DFT results

We ran RPBE//r²SCAN+rVV10 on the etch step *MgF + HF(g) → *MgF-F + H (on 1 O) (HF splitting its H-F bond; once the site has reacted with 1 HF) on bare MgO(100) (1.41 nm² cell) (remark: not checked against measurements; other bonds change too; the product isn't quite the equation's) and found that its reaction energy (from the separated reactants to the product) is -0.45 eV. We ran r²SCAN ΔSCF on r²SCAN+rVV10 geometries on a surface Hf atom (bonded to 5 O, and to 2 O of the adsorbate; 1.1 Å below the adsorbate-free surface's top heavy atom) beside reacted acetic acid (split into C2H3O (on Hf and O) and OH (on Hf)) on bare monoclinic-phase HfO₂ (001) substrate (coverage 0.95 × 10¹⁴ cm⁻²) (remark: its lab check passed, but had no case like this; the surface is metastable, as it has a lower form; other products may be lower; less sure for a transition metal in a compound) and found that its core-level Hf 4f7/2 binding-energy shift (relative to the substrate's own line) is 0.15 eV, its initial-state part of the Hf 4f7/2 shift (relative to the substrate's own line) is -0.05 eV and its final-state (screening) part of the Hf 4f7/2 shift (relative to the substrate's own line) is 0.20 eV. We ran r²SCAN+rVV10 on the band of the skeletal bend at C bonded to four Si (mixed with the motion of the slab's own bonds; symmetric Si-C stretch of C bonded to four Si; one mode per cell) at the reacting site after the step SiH2Cl2(g) → SiHCl2* + H* (at the two atoms of one dimer (bare Si and bare C)) on (2×1) reconstruction of clean Si(001) (cell area 2.4 nm²) (remark: not checked against measurements; this method's intensities are noisy on Si and Ge, and weak ones by twofold or more; the product may have lower forms) and found that its infrared intensity (per cell, field normal to the surface) is 0.2 km/mol. We ran r²SCAN+rVV10//rev-vdW-DF2 on the surface reaction RhCl(PF₃)₂(ads) + H(ads) → Rh(PF₃)₂(ads) + HCl(ads) on Rh(111) (remark: this method puts whole depositions too far uphill; the slab's lower magnetic state isn't used) and found that its reaction energy (each species adsorbed separately) is 1.75 eV.